non-crystalline Hf<sub>2</sub>Si<sub>2</sub>O<sub>5</sub>N<sub>2</sub>, one Ar atom | r2SCAN on r2SCAN+rVV10 geometries (remark: not checked against measurements; a learned potential made the glass; in some cells what the saddle joins is unconfirmed, or the top is approximate, as no saddle converged) | barrier to permeation (highest point of the easiest path through the glass, relative to the free gas, median over 5 cells): 3.70 eV
amorphous InGaZnO<sub>4</sub> with 6.9 × 10¹⁴ OH groups/cm², reaction O-H* + SnCl4 → O-SnCl3* + HCl (first ligand exchange), computational cell spanning 1.16 nm^2 | HSE06-D3(BJ)//r2SCAN+rVV10 (remark: one patch of a glass that a learned potential made; other bonds change too) | computed gap of the thin slab with its surface states (after the step, with any gaseous product gone): 2.86 eV | highest occupied level of the slab (after the step, with any gaseous product gone, relative to vacuum): -7.73 eV | lowest unoccupied level of the slab (after the step, with any gaseous product gone, relative to vacuum): -4.87 eV